TiMnCo4 (F-43m) | MN15-L (remark: doubtful) | computed band gap 0.0 eV
Cs2Hg2Br2I3Cl (Pm, No. 6), +1.6% [001] uniaxial strain, lateral dimensions fixed | evGW0@r²SCAN (remark: doubtful: the cell may not be fully relaxed) | computed band gap 4.2 eV
BaCuAg2In (I4mm, No. 107), +3% [001] uniaxial strain, lateral dimensions fixed | BEEF-vdW | computed band gap 0.0 eV
C3S8 (P-1, No. 2), at p = 1 GPa | HISS | computed band gap 2.4 eV
K2O8IBr (I-4m2) | LDA | computed band gap 2.5 eV
C8H2Cl4O4 (C2/m, No. 12), at p = 4.5 GPa | HSE06+D3 | computed band gap 4.3 eV
InAl2BSb4 (P-4m2, No. 115), lattice fixed to that of InGa2BSb4 | MS-PBEl (remark: doubtful: the gap is so narrow that the bands may be crossed or inverted) | computed band gap 0.1 eV
C8H8ClNO6 (P-1, No. 2), at p = 4 GPa | HSE06+D3 | computed band gap 3.3 eV